Calculated properties

When Al3AsN2 (#36) (+2.25% (001) biaxial strain) is calculated with hybrid DFT (HSE06), the a is 10.51 Å, the lattice parameter b is 5.936 Å, the c is 5.300 Å, the crystallographic density D_x is 3.692 g/cm3, the mean nearest-neighbour distance is 2.016 Å and the shortest N–neighbor distance in the first coordination shell is 1.915 Å.
We ran DFT-LDA on AsS2Sb2 (#12) (+0.75% (001) biaxial strain) (remark: doubtful: the gap is so narrow that the bands may be crossed or inverted) and found that its calculated band gap is 0.02 eV.